Relaxed structures from a DFT study of a free-standing (001) film of 6 cation layers cut from polar orthorhombic (Pca21) Hf0.5Zr0.5O2; polar axis c, Hf and Zr in alternate planes, bare, faces named by its polarization as cut

They can include metastable forms, forms that only their symmetry keeps from distorting, and reference structures, such as a clean host or a free molecule. Many lattices were held, and may come from another functional. Learned potentials proposed many of the starting structures, and made any amorphous part.

A film (6 Hf, 24 O and 6 Zr atoms), relaxed in r2SCAN+rVV10:
36
Lattice="5.0381 0 0 -0.0016 5.2489 0 0 0 29.2" pbc="T T F"
O 2.651 2.475 6.978
O 0.202 4.934 7.207
Hf 1.45 1.189 7.891
Zr 3.935 3.679 8.061
O 2.684 5.138 8.677
O 5.003 2.058 8.99
O 2.46 2.309 9.572
O 4.804 4.486 9.929
Hf 3.583 0.826 10.452
Zr 1.05 3.194 10.808
O 2.301 4.776 11.31
O 0.01 1.564 11.742
O 2.541 1.94 12.152
O 0.241 4.014 12.62
Hf 1.467 0.384 13.078
Zr 3.977 2.709 13.479
O 2.746 4.326 13.945
O 0.001 1.096 14.412
O 2.506 1.491 14.776
O 4.782 3.541 15.281
Hf 3.571 5.163 15.72
Zr 1.054 2.239 16.124
O 2.286 3.865 16.596
O 5.025 0.646 17.041
O 2.519 1.029 17.445
O 0.248 3.086 17.922
Hf 1.463 4.689 18.386
Zr 3.972 1.792 18.757
O 2.757 3.415 19.267
O 0.028 0.26 19.627
O 2.522 0.564 20.201
O 4.862 2.729 20.552
Hf 3.629 4.225 21.088
Zr 1.076 1.461 21.369
O 2.327 3.005 21.991
O 4.852 0.171 22.222
